First-principles data

r²SCAN gives an In atom (bonded to 5 O at 2.05 to 2.28 Å) in amorphous In-Ga-Zn oxide (In:Ga:Zn = 1:2:1) (defect-free, quenched sample 5) (remark: such values missed their lab check, which had only other elements; a learned potential made the glass) a ¹¹⁵In NMR quadrupolar coupling parameter C_Q of 94 MHz and an electric field gradient asymmetry parameter of 0.73. r²SCAN gives an In atom (with a share of the trapped electrons; neighbours O at 2.23, 2.24, 2.28, 2.36 and 2.45 Å; nearest metal Zn at 2.61 Å; 3.31 Å from the defect) at interstitial H (charge -1; as a hydroxyl; nearest metals Ga at 2.3 Å, Ga at 2.5 Å, Ga at 2.5 Å, Ga at 2.9 Å and In at 3.3 Å) in amorphous indium gallium zinc oxide with an atomic ratio of In:Ga:Zn = 1:4:1 (remark: such values missed their lab check, which had only other elements; a learned potential made the glass; metals trap two of the electrons, and in HSE06 such forms are almost never as stable as charge +1; includes a lasting rearrangement of the glass) a ¹¹⁵In NMR quadrupolar coupling parameter C_Q of -317 MHz and an electric field gradient asymmetry parameter of 0.33. r²SCAN gives an In atom (bonded to 6 O at 2.11 to 2.28 Å) (the lower in coupling of 2 such) in amorphous indium gallium zinc oxide with an atomic ratio of In:Ga:Zn = 3:2:1 (undefected host, quenched structure no. 5) (remark: such values missed their lab check, which had only other elements; a learned potential made the glass) a ¹¹⁵In NMR quadrupolar coupling parameter C_Q of 83 MHz and an electric field gradient asymmetry parameter of 0.71. r²SCAN predicts that an In atom (bonded to 4 O; 3.60 Å from the defect) at interstitial H (charge -1; as a hydroxyl; nearest metals Zn at 2.6 Å, Zn at 2.6 Å, In at 2.7 Å, In at 2.7 Å and Zn at 3.0 Å) in amorphous In-Zn-O with In:Zn = 1:1 (remark: such values missed their lab check, which had only other elements; a learned potential made the glass; it may ionize in a larger cell; metals trap two of the electrons, and in HSE06 such forms are almost never as stable as charge +1; includes a lasting rearrangement of the glass) has a ¹¹⁵In NMR quadrupolar coupling parameter C_Q of 325 MHz and an electric field gradient asymmetry parameter of 0.15. LAK on r2SCAN geometries predicts that an In atom (bonded to 5 O; 3.78 Å from the defect) at an O vacancy holding one H (charge +1; as H on metal; the missing O was bonded to 4 In; nearest metals In at 2.0 Å, In at 2.4 Å, In at 2.5 Å, In at 2.7 Å and Zn at 3.1 Å) in amorphous In-Zn-O with In:Zn = 5:1 (remark: such values missed their lab check, which had only other elements; a learned potential made the glass) has a ¹¹⁵In NMR quadrupolar coupling parameter C_Q of -117 MHz. r²SCAN predicts that an In atom (bonded to 6 O at 2.08 to 2.33 Å) in amorphous In-Ga-Zn oxide (In:Ga:Zn = 2:1:1) (defect-free, quenched sample 8) (remark: such values missed their lab check, which had only other elements; a learned potential made the glass; the sign means little, as η is near 1) has a ¹¹⁵In NMR quadrupolar coupling parameter C_Q of -165 MHz and an electric field gradient asymmetry parameter of 0.99. HSE06 on r2SCAN geometries gives an In atom (bonded to 5 O; to 6 O without the defect; 3.41 Å from the defect) at an O vacancy holding one H (charge +1; as H on metal; the missing O was bonded to 3 In; nearest metals In at 2.1 Å, In at 2.2 Å, In at 2.5 Å, Zn at 3.1 Å and Zn at 3.1 Å) in amorphous In-Zn-O with In:Zn = 2:1 (remark: such values missed their lab check, which had only other elements; a learned potential made the glass) a ¹¹⁵In NMR quadrupolar coupling parameter C_Q of 254 MHz. LAK on r2SCAN geometries predicts that an In atom (bonded to 5 O and 1 H; to 6 O without the defect; 2.01 Å from the defect) at interstitial H (charge -1; as H on metal; nearest metals Ga at 1.7 Å, In at 2.0 Å, Ga at 2.6 Å, In at 3.6 Å and Ga at 3.7 Å) in amorphous In-Ga-O with In:Ga = 3:1 (remark: such values missed their lab check, which had only other elements; a learned potential made the glass; usually not the lowest form at this charge) has a ¹¹⁵In NMR quadrupolar coupling parameter C_Q of -231 MHz. LAK on r2SCAN geometries predicts that an In atom (bonded to 5 O; 3.74 Å from the defect) at an O vacancy (charge +2; the missing O was bonded to 2 In and 2 Zn; nearest metals Zn at 2.3 Å, In at 2.3 Å, In at 2.4 Å, Zn at 2.9 Å and Zn at 3.2 Å) in amorphous indium gallium zinc oxide with an atomic ratio of In:Ga:Zn = 1:1:2 (remark: such values missed their lab check, which had only other elements; a learned potential made the glass; includes a lasting rearrangement of the glass) has a ¹¹⁵In NMR quadrupolar coupling parameter C_Q of -188 MHz. LAK on r2SCAN geometries predicts that an In atom (bonded to 6 O; 3.44 Å from the defect) at interstitial H (charge +1; as a hydroxyl; nearest metals Ga at 2.4 Å, Ga at 2.6 Å, Ga at 2.9 Å, Ga at 2.9 Å and In at 3.1 Å) in amorphous In-Ga oxide (In:Ga = 1:5) (remark: such values missed their lab check, which had only other elements; a learned potential made the glass; includes a lasting rearrangement of the glass) has a ¹¹⁵In NMR quadrupolar coupling parameter C_Q of -150 MHz. r²SCAN predicts that an In atom (bonded to 7 O; 3.99 Å from the defect) at interstitial H (charge -1; as H on metal; nearest metals In at 1.8 Å, In at 1.8 Å, Ga at 3.0 Å, Ga at 3.1 Å and In at 3.3 Å) in amorphous In-Ga-O with In:Ga = 2:1 (remark: such values missed their lab check, which had only other elements; a learned potential made the glass; usually not the lowest form at this charge) has a ¹¹⁵In NMR quadrupolar coupling parameter C_Q of -146 MHz and an electric field gradient asymmetry parameter of 0.75. HSE06 on r2SCAN geometries gives an In atom (bonded to 5 O and 1 H; to 6 O without the defect; 1.99 Å from the defect) at an O vacancy holding two H (charge +2; as one H on metal and a hydroxyl; the missing O was bonded to 3 In and 1 Zn; nearest metals In at 2.1 Å, In at 2.2 Å, Zn at 2.7 Å, In at 2.7 Å and Zn at 2.9 Å) in amorphous In-Ga-Zn oxide (In:Ga:Zn = 3:1:1) (remark: such values missed their lab check, which had only other elements; a learned potential made the glass) a ¹¹⁵In NMR quadrupolar coupling parameter C_Q of -142 MHz. HSE06 on r2SCAN geometries gives an In atom (bonded to 6 O; 3.34 Å from the defect) at an O vacancy holding two H (charge +2; as one H on metal and a hydroxyl; the missing O was bonded to 3 In and 1 Zn; nearest metals In at 2.1 Å, In at 2.1 Å, Zn at 2.5 Å, In at 2.6 Å and Zn at 3.2 Å) in amorphous indium gallium zinc oxide with an atomic ratio of In:Ga:Zn = 2:1:3 (remark: such values missed their lab check, which had only other elements; a learned potential made the glass) a ¹¹⁵In NMR quadrupolar coupling parameter C_Q of -107 MHz. r²SCAN gives an In atom (bonded to 6 O; 3.49 Å from the defect) at an O vacancy (charge 0; the missing O was bonded to 1 In, 1 Ga and 1 Zn; nearest metals Ga at 1.4 Å, Zn at 1.6 Å, In at 2.1 Å, Zn at 3.3 Å and Zn at 3.4 Å) in amorphous indium gallium zinc oxide with an atomic ratio of In:Ga:Zn = 5:1:3 (remark: such values missed their lab check, which had only other elements; a learned potential made the glass) a ¹¹⁵In NMR quadrupolar coupling parameter C_Q of 122 MHz and an electric field gradient asymmetry parameter of 0.32. HSE06 on r2SCAN geometries gives an In atom (with a share of the trapped electrons; neighbours O at 2.15, 2.23, 2.25 and 2.31 Å; nearest metal Ga at 2.74 Å; 1.59 Å from the defect) at an O vacancy (charge 0; the missing O was bonded to 1 In and 2 Ga; nearest metals In at 1.6 Å, Ga at 1.7 Å, Ga at 2.4 Å, Ga at 3.2 Å and Ga at 3.7 Å) in amorphous In-Ga oxide (In:Ga = 1:2) (remark: such values missed their lab check, which had only other elements; a learned potential made the glass) a ¹¹⁵In NMR quadrupolar coupling parameter C_Q of 248 MHz and an electric field gradient asymmetry parameter of 0.44. HSE06 on r2SCAN geometries gives an In atom (bonded to 5 O at 2.06 to 2.28 Å) in amorphous In-Ga-Zn oxide (In:Ga:Zn = 10:1:1) (defect-free, quenched sample 6) (remark: such values missed their lab check, which had only other elements; a learned potential made the glass) a ¹¹⁵In NMR quadrupolar coupling parameter C_Q of 182 MHz.